Calculated properties

With r2SCAN meta-GGA, we obtain for αII-vanadium oxyphosphate a ΔH_f of -2.43 eV atom⁻¹. Measurements on VO(PO4) (phase not stated) find a formation enthalpy of -1658.5 kJ/mol (298 K). Calculations on Zn2SnO4 (space group P4122) with r2SCAN+rVV10 yield a shear modulus of 64 GPa and an elastic modulus (E) of 172 GPa. With r2SCAN meta-GGA, we obtain for the (10-1) surface of Rb2CaZn2Si2H10 (space group P-1) a surface energy γ of 0.22 J/m2. Calculations on the (001) surface of Ta4Ir5Al (space group P2/m) with BEEF-vdW, on RPBE's structures yield an energy of adsorption E_ad of hydrogen at the BEEF-vdW level of -0.30 eV, an E_ads of OH (BEEF-vdW) of -0.77 eV and a BEEF-vdW adsorption energy of H relative to that of OH of 0.47 eV. Calculations on RbWO3 (space group Fd-3m) with r2SCAN+rVV10 yield a theoretical density of 7.15 g/cm3, an E_hull (compound itself excluded from the hull) of 156 meV/atom, an E_coh of 5.73 eV atom⁻¹ and a density of states at the Fermi level of 0.43 per eV per atom. With HSE06 hybrid DFT, we obtain for NaBa8Sr6Gd(O2)16 (space group P1) a calculated energy band gap of 4.85 eV. Calculations on DyHoErYO6 (space group Ibca) with r2SCAN meta-GGA yield a shear modulus of 69 GPa and an elastic modulus (E) of 180 GPa. Calculations on anti-Th3P4-type Gd4Sb3 with r2SCAN+rVV10 yield a bulk modulus K of 69 GPa. Calculations on Ni12Zn4N3 (space group Im-3m) with r2SCAN meta-GGA yield a bulk modulus K of 210 GPa. With r2SCAN meta-GGA, we obtain for BaTe4 (space group P2_1/c) a total magnetic moment per atom of 0.00 μB per atom. Calculations on the (100) surface of RbTe3 (space group Cmcm) with r2SCAN+rVV10 yield a workfunction of 3.91 eV. Calculations on PbY8In7O24 (space group P-1) with r2SCANh yield a ΔH_f of -2.76 eV atom⁻¹. With r2SCAN+D4, we obtain for CuAl2O3(OH) (space group Pmn2_1) an atomic volume of 8.8 Å^3/atom. Calculations on Li3Ba4CuP4 (space group P6_3/mmc) with an optimally tuned hybrid (PBE-based, with a spin-orbit correction) yield a calculated difference between the minimum direct gap and the fundamental gap with the optimally tuned hybrid functional of 0.00 eV. With HSE06 hybrid DFT, we obtain for 3R-LaCuO2 a calculated minimum direct energy gap of 3.94 eV. With r2SCAN meta-GGA, we obtain for the (100) surface of Y3Zr2Sn2Sb (space group Cmcm) (remark: on the Y side of (100), next to Y and Zr) a kinetic barrier to dissociative adsorption of CH4 gas with the r2SCAN meta-GGA of 0.23 eV, a DFT-r2SCAN reaction barrier for CH4 dissociation from the adsorbed molecular precursor of 0.46 eV, a TS energy for CH4 bond scission calculated with the r2SCAN meta-GGA of 0.23 eV and a r2SCAN energy of CH4 fragments coadsorbed on neighboring sites of -0.90 eV.